DFT results

Task: estimate the r²SCAN result for an O atom (bonded to 1 Ga and 2 Zn; 3.53 Å from the defect) at interstitial H (charge -1; as a hydroxyl; nearest metals Ga at 2.4 Å, Zn at 2.5 Å, Zn at 2.5 Å, Zn at 2.7 Å and Zn at 2.7 Å) in amorphous Ga-Zn oxide (Ga:Zn = 1:2) (remark: such values missed their lab check; a learned potential made the glass; metals trap two of the electrons, and in HSE06 such forms are almost never as stable as charge +1; includes a lasting rearrangement of the glass).
Answer: nuclear quadrupole coupling constant C_Q of ¹⁷O 4.02 MHz and electric field gradient asymmetry parameter 0.24